V_Si near the SiO2/Si(110) interface, 8.6 Å deep on the Si side of interface 1, 4 Si bonds at the site
functional: HSE06
remark: one site in one model
total spin magnetisation in charge state +2: 0.00 Bohr magnetons
shortest Si-Si distance across the vacancy in charge state +2: 3.93 Å

Sc adatom on a freestanding 2H-WS2 monolayer
functional: HSE06
remark: such sites, shapes and spins missed their lab check
total spin moment, charge state +2: 1 Bohr magnetons
Sc–S bond length to the nearest neighbor (q = +2): 2.50 Å
height of the Sc atom above the outermost atomic plane (q = +2): 1.70 Å
Bader charge on Sc (q = +2): 1.54 e
total spin moment, charge state +1: 2 Bohr magnetons
Sc–S bond length to the nearest neighbor (q = +1): 2.52 Å

Y adatom on a freestanding 2H-MoTe2 monolayer
functional: HSE06
remark: the spin is unsure; may be a broken-symmetry spin state; such sites, shapes and spins missed their lab check
total spin moment, charge state 0: 1 Bohr magnetons
total spin moment, charge state -1: 2 Bohr magnetons

an O vacancy with added H near the interface of amorphous SiO2 on amorphous InGaZnO4 (model 2), 3.4 Å into the amorphous InGaZnO4 from interface 2
functional: HSE06
remark: one site in one model; the passivant doesn't stay bonded at the defect
total spin magnetisation in charge state +1: 0.00 Bohr magnetons
nearest-neighbor distance of the H atom, to O, charge state +1: 0.967 Å
IAO charge of the H atom, charge state +1: 0.39 e

bromine on the nitrogen site in freestanding monolayer h-BN
functional: HSE06
remark: such sites, shapes and spins missed their lab check
total spin moment, charge state 0: 0.0 Bohr magnetons
Br–B bond length to the nearest neighbor (q = 0): 1.99 Å
Bader charge on Br (q = 0): -0.63 e
total spin moment, charge state -1: 1 Bohr magnetons
Br–B bond length to the nearest neighbor (q = -1): 2.06 Å
Bader charge on Br (q = -1): -0.66 e

single oxygen vacancy flanked by 2 N that substitute for 2 O, near the interface of amorphous Al2O3 on amorphous InGaZnO4, within non-crystalline InGaZnO4, 0.2 Å from interface no. 1
functional: HSE06
remark: one site in one model; the defect moves or rebonds away from this site
total spin magnetisation in charge state +2: 0.00 Bohr magnetons

a C vacancy near the interface of SiO2 on the polar faces of 4H-SiC, 3.8 Å into the 4H-SiC from interface 1, the Si face, (0001), of 4H-SiC against SiO2, at a site bonded to 4 Si
functional: HSE06
remark: one site in one model
total spin magnetisation in charge state 0: 0.00 Bohr magnetons
shortest Si-Si distance across the vacancy in charge state 0: 2.73 Å

a Ge vacancy near the interface of SiO2 on Si0.75Ge0.25(001) strained to Si, 7.7 Å into the Si0.75Ge0.25 from interface 1, at a site bonded to 1 Ge + 3 Si
functional: HSE06
remark: one site in one model
total spin magnetisation in charge state 0: 0.00 Bohr magnetons
minimum Si-Ge distance across the vacancy (q = 0): 2.86 Å

an N vacancy near the interface of SiO2 on Si3N4, 5.0 Å into the amorphous Si3N4 from interface 2, at a site bonded to 3 Si
functional: HSE06
remark: one site in one model
total spin magnetisation in charge state +1: 0.00 Bohr magnetons
shortest Si-Si distance across the vacancy in charge state +1: 2.42 Å

HfO2/SiO2 on a Si(110) substrate, Si dangling bond (backed by three Si, a centre of the Pb family) near the interface, 0.9 Å beneath the top (110) surface of Si in contact with SiO2, interface 1
functional: HSE06
remark: one site in one model
total spin magnetisation in charge state +1: 0.00 Bohr magnetons
nearest-neighbor distance of the Si atom, to O, charge state +1: 1.963 Å
IAO charge of the Si atom, charge state +1: 0.32 e

Be-for-Sn substitution in a freestanding 1T-phase SnS2 monolayer
functional: HSE06
remark: such sites, shapes and spins missed their lab check
total spin moment, charge state 0: 0.0 Bohr magnetons
Be–S bond length to the nearest neighbor (q = 0): 2.07 Å
Bader charge on Be (q = 0): 1.65 e
total spin moment, charge state -1: 1 Bohr magnetons
Be–S bond length to the nearest neighbor (q = -1): 2.12 Å
Bader charge on Be (q = -1): 1.66 e

an O vacancy with added S near the interface of amorphous HfO2 on amorphous In2O3, 0.6 Å into the amorphous In2O3 from interface 1
functional: HSE06
remark: one site in one model
total spin magnetisation in charge state +3: 1 Bohr magnetons
nearest-neighbor distance of the S atom, to O, charge state +3: 1.575 Å
IAO charge of the S atom, charge state +3: 0.54 e
largest Hirshfeld atomic magnetic moment, on S, in charge state +3: 0.41 Bohr magnetons

an O vacancy near the interface of amorphous HfO2 on amorphous InGaZnO4, 5.6 Å into the amorphous HfO2 from interface 2, at a site bonded to 3 Hf
functional: HSE06
remark: one site in one model; the defect moves or rebonds away from this site
total spin magnetisation in charge state +2: 0.00 Bohr magnetons
shortest Hf-Hf distance across the vacancy in charge state +2: 3.44 Å

V_Zn decorated with H near the a-Al2O3/a-InGaZn4O7 interface, within non-crystalline InGaZn4O7, 2.4 Å from interface no. 1
functional: HSE06
remark: one site in one model
total spin magnetisation in charge state +1: 0.00 Bohr magnetons
nearest-neighbor distance of the H atom, to O, charge state +1: 0.966 Å
IAO charge of the H atom, charge state +1: 0.38 e

C at the S position paired with a vacancy of S across the layer in a free-standing 2H-MoS2 monolayer
functional: HSE06
remark: such sites, shapes and spins missed their lab check
total spin moment, charge state +1: 1 Bohr magnetons
C–Mo bond length to the nearest neighbor (q = +1): 1.91 Å
Bader charge on C (q = +1): -1.21 e
total spin moment, charge state 0: 0.0 Bohr magnetons
C–Mo bond length to the nearest neighbor (q = 0): 1.94 Å
Bader charge on C (q = 0): -1.18 e

Ge dangling bond with mixed back-bonding (two O, one Ge) near GeO2-covered Ge(001), model 2, within non-crystalline GeO2, 1.2 Å from interface no. 1
functional: HSE06
remark: one site in one model
total spin magnetisation in charge state +1: 0.00 Bohr magnetons
nearest-neighbor distance of the Ge atom, to O, charge state +1: 1.722 Å
IAO charge of the Ge atom, charge state +1: 1.19 e

Re replacing one W atom in an isolated Janus WSSe monolayer of 2H type
functional: HSE06
remark: such sites, shapes and spins missed their lab check
total spin moment, charge state +1: 0.0 Bohr magnetons
Re–S bond length to the nearest neighbor (q = +1): 2.39 Å
Bader charge on Re (q = +1): 0.82 e
total spin moment, charge state 0: 1 Bohr magnetons
Re–S bond length to the nearest neighbor (q = 0): 2.35 Å
Bader charge on Re (q = 0): 0.85 e

one H atom on free-standing monolayer 1H-WS2 with one S vacancy in the upper face, where it lands from above
functional: HSE06-D3(BJ) on r2SCAN+rVV10 geometries
total magnetization: 1 Bohr magnetons
calculated HOMO–LUMO gap at the Γ point in a periodic sheet of 80 atoms: 1.10 eV

near-interfacial nitrogen vacancy in the Al2O3/GaN(0001) system, 4.1 Å into GaN from interface 1, Ga-face GaN (0001) / Al2O3, 4-fold Ga coordination
functional: HSE06
remark: one site in one model
total spin magnetisation in charge state 0: 1 Bohr magnetons
shortest Ga-Ga distance across the vacancy in charge state 0: 2.92 Å
largest Hirshfeld atomic magnetic moment, on Ga, in charge state 0: 0.18 Bohr magnetons

amorphous SiOₓ (x = 1.5) containing one interstitial Mo atom, in charge state +1, mean value across supercells
functional: r²SCAN
remark: the glass is a bond-switching model; an electronic state is unsure; a saddle is unconfirmed
transition-state total magnetic moment for migration: 4 Bohr magnetons
closest-atom distance from Mo in the transition-state configuration for migration: 2.32 Å
saddle-point strain energy of the amorphous network during migration: 0.76 eV

Fe-for-Pt substitution in a freestanding 1T-phase PtSe2 monolayer
functional: HSE06
remark: such sites, shapes and spins missed their lab check
total spin moment, charge state +1: 3 Bohr magnetons
Fe–Se bond length to the nearest neighbor (q = +1): 2.48 Å
Bader charge on Fe (q = +1): 1.03 e
Fe–Se bond length to the nearest neighbor (q = 0): 2.48 Å
Bader charge on Fe (q = 0): 0.93 e
total spin moment, charge state -1: 5 Bohr magnetons

Se vacancy with added 2 F near the interface of amorphous HfO2 on monolayer WSe2, z = 1.6 Å into the WSe2 monolayer, with z = 0 at interface 1
functional: HSE06+D3(BJ)
remark: one site in one model
total spin magnetisation in charge state -4: 0.00 Bohr magnetons

V_O near the orthorhombic Hf0.5Zr0.5O2(100)/amorphous SiO2 interface, d = 1.8 Å from interface 1 into the orthorhombic Hf0.5Zr0.5O2 layer, nearest neighbours 2 Hf, 1 Zr
functional: HSE06
remark: one site in one model; the defect moves or rebonds away from this site
total spin magnetisation in charge state +2: 0.00 Bohr magnetons
minimum Zr-Hf distance across the vacancy (q = +2): 3.39 Å

near-interface As dangling bond back-bonded to one Al, one Ga and one In in Al2O3/As-terminated In0.5Ga0.5As(001), 0.8 Å into In0.5Ga0.5As from its As-terminated (001) underside, which forms interface 2 with Al2O3
functional: HSE06
remark: one site in one model
total spin magnetisation in charge state -1: 0.00 Bohr magnetons
nearest-neighbor distance of the As atom, to Ga, charge state -1: 2.456 Å
IAO charge of the As atom, charge state -1: -0.33 e

H interstitial at the SiO2/Si0.5Ge0.5(001) interface (Si0.5Ge0.5 strained to Si), Si0.5Ge0.5 side of interface 1 at 8.4 Å, 1 Ge + 1 Si bonded (q = +1) and 1 Si bonded (q = -1)
functional: HSE06
remark: one site in one model
total spin magnetisation in charge state -1: 0.00 Bohr magnetons
nearest-neighbor distance of the H atom, to Si, charge state -1: 1.617 Å
IAO charge of the H atom, charge state -1: -0.21 e

Si vacancy (V_Si) near the interface of a coherent Si0.75Ge0.25 film on Si(001), 7.6 Å from interface 1 on the Si0.75Ge0.25 side, at a site with 1 Ge and 3 Si nearest neighbours
functional: HSE06
remark: one site in one model
total spin magnetisation in charge state +1: 1 Bohr magnetons
minimum Si-Ge distance across the vacancy (q = +1): 3.01 Å
largest Hirshfeld atomic magnetic moment, on Si, in charge state +1: 0.40 Bohr magnetons

defect complex V_O + 2 H near the heterointerface of an amorphous Al2O3 film on amorphous SiO2, within non-crystalline Al2O3, 0.6 Å from interface no. 1
functional: HSE06
remark: one site in one model
total spin magnetisation in charge state 0: 0.00 Bohr magnetons

near-interfacial oxygen vacancy in the SiO2/GaN(1-100) system, 3.5 Å from interface 2 in a-SiO2, coordinated by 2 Si
functional: HSE06
remark: one site in one model
total spin magnetisation in charge state 0: 0.00 Bohr magnetons
shortest Si-Si distance across the vacancy in charge state 0: 2.47 Å

H interstitial near the amorphous Al2O3/amorphous In3GaZn2O8 interface, 0.2 Å inside a-Al2O3 from interface 2, coordinated by 1 O (q = +1) or 1 Ga (q = -1)
functional: HSE06
remark: one site in one model; the H stays a proton, with its electrons on the stack's own atoms
total spin magnetisation in charge state 0: 1 Bohr magnetons
nearest-neighbor distance of the H atom, to O, charge state 0: 0.985 Å
IAO charge of the H atom, charge state 0: 0.33 e
largest Hirshfeld atomic magnetic moment, on Ga, in charge state 0: 0.40 Bohr magnetons

an adatom of O on free-standing monolayer TiS3
functional: HSE06
remark: the same atoms are lower as another defect; such sites, shapes and spins missed their lab check
total spin moment, charge state +1: 1 Bohr magnetons
O–S bond length to the nearest neighbor (q = +1): 1.47 Å
Bader charge on O (q = +1): -1.15 e
total spin moment, charge state 0: 0.0 Bohr magnetons
O–S bond length to the nearest neighbor (q = 0): 1.47 Å
height of the O atom above the outermost atomic plane (q = 0): 1.23 Å

one He atom + free-standing SV graphene (one C vacancy), physically adsorbed
functional: rev-vdW-DF2 on r2SCAN+rVV10 geometries
total magnetization: 1.86 Bohr magnetons

phosphorus replacing a dangling-bond silicon atom back-bonded to three silicon atoms close to the Si(001)–Al2O3 interface, 0.9 Å beneath the top (001) surface of Si in contact with Al2O3, interface 1
functional: HSE06
remark: one site in one model
total spin magnetisation in charge state 0: 0.00 Bohr magnetons
nearest-neighbor distance of the P atom, to Si, charge state 0: 2.275 Å
IAO charge of the P atom, charge state 0: -0.21 e